Computed values

ZrTaS2Te2 [No. 156], under uniaxial strain of -1.2% in the [1-100] direction / rev-vdW-DF2 / D(E) averaged from about 0.2 eV below to about 0.2 eV above EF: 0.586 states/eV per atom / E_strained − E_unstrained: 1.130 meV atom⁻¹ / uniaxial normal stress (compression negative): -1.200 GPa
Ag4In2Sn [No. 166] / vdW-DF-cx / D(E) averaged from about 0.2 eV below to about 0.2 eV above EF: 0.336 states/eV per atom
Fe2VCSn [P4/mmm] / DFT-r2SCAN (remark: not the ground state) / D(E) averaged from about 0.2 eV below to about 0.2 eV above EF: 0.695 states/eV per atom / electron spin polarization in an energy window around EF: -63.28 % / shear modulus (VRH average): 84.12 GPa / Hill-averaged Young's modulus: 214.7 GPa / second-order elastic constant C11: 310.7 GPa / second-order elastic constant C12: 109.2 GPa
TiNi6As [No. 123] / DFT-HSE06 / D(E) averaged from about 0.2 eV below to about 0.2 eV above EF: 0.297 states/eV per atom
ScNi2Cd [No. 225], using the ScPd2Cd cell parameters / r²SCAN+SOC / D(E) averaged from about 0.2 eV below to about 0.2 eV above EF: 0.749 states/eV per atom / maximum local spin moment: 0.433 Bohr magnetons / largest single-atom μ_orb (magnitude): 0.037 Bohr magnetons
CoNi6Sb [No. 123] / GAM / D(E) averaged from about 0.2 eV below to about 0.2 eV above EF: 1.284 states/eV per atom / electron spin polarization in an energy window around EF: -75.03 % / maximum local spin moment: 2.055 Bohr magnetons
La2TiZnAs2O2 [No. 115], using the La2TiZnSb2O2 cell parameters / DFT-HSE06 / D(E) averaged from about 0.2 eV below to about 0.2 eV above EF: 0.411 states/eV per atom
1T-NbSe2 [No. 164], under uniaxial strain of +2.4% in the [1-100] direction / rVV10 / D(E) averaged from about 0.2 eV below to about 0.2 eV above EF: 0.673 states/eV per atom / average Fermi velocity: 4.066 10⁵ m/s / E_strained − E_unstrained: 4.107 meV atom⁻¹ / uniaxial normal stress (compression negative): 2.375 GPa